Simulation summary

gas-phase ion-pair formation e⁻ + ZrCp(NMe2) → Zr(NMe2)⁺ (rearranged) + Cp⁻ + e⁻ / ωB97M-V//ωB97X-D3(BJ) (remark: not checked against measurements) / thermochemical threshold at 0 K 8.33 eV